formula  space group  case  experiment  theory  remark  γ_surf [J m⁻²]
PtNiGe2(100) surface  Pmn21  5.4 Å slab  -  PBEsol  -  1.50
MgZnO2(11-20) surface  P3m1  8.2 Å slab  -  PW91  -  1.27
B1 InN(001) surface  -  11.6 Å slab  -  CHGNet 0.3.0 (machine-learned potential)  -  0.19
HfZrNbN3(11-20) surface  P3m1  4.8 Å slab  -  r2SCAN  -  2.71
GeSiN2O(010) surface  Cm  4.5 Å slab  -  PBE  -  1.94
TiPt8(001) surface  I4/mmm  3.9 Å slab  -  MEAM (force field)  -  2.50
HfTiGe2Si2  F222  (110) surface, 8.6 Å film  -  PET-OMat-S (machine-learned potential)  -  1.73
HfSnSe4(001) surface  I41/a  3.4 Å slab  -  PBE  -  0.34
Pt2Si  P-62m  (10-10) surface, 11.2 Å film  -  r2SCAN  -  1.56
MgCdSe2(110) surface  Pmn21  7.6 Å slab  -  r2SCAN  doubtful: it includes the strain energy of another functional's geometry  0.81
hexagonal close-packed Pb(0001) surface  -  17.9 Å slab  Pb (Fm-3m): mean surface energy = 0.56 J/m² (generally measured just below melting point)  PET-OMat-S (machine-learned potential)  -  0.24
ilmenite-type MgSiO3(10-11) surface  -  7.9 Å slab  -  PBE  -  1.58